Simulation summary

BaBr₆Th in Pmma, No. 51, Y incorporated on the Th sublattice; DD-RSH-CAM (remark: further charges may be stable); acceptor ionization energy (-/0): 1.01 eV; (-/0) acceptor level below the conduction band: 4.06 eV
AsCuGa₂Se₂ in I4̄m2, No. 119, F incorporated on the Se sublattice; r²SCAN with HSE06 band edges; (-/+) transition level above the valence band: 0.76 eV; (-/+) transition level below the conduction band: 0.12 eV